DFT results

At the vdW-DF-cx level, Cs2AgYCl6 in Fm-3m (window: 100 400) shows a strongest Raman line between 100 and 400 cm⁻¹ of 295 cm⁻¹ and a highest vibration at Γ, without the longitudinal shift of 295 cm⁻¹.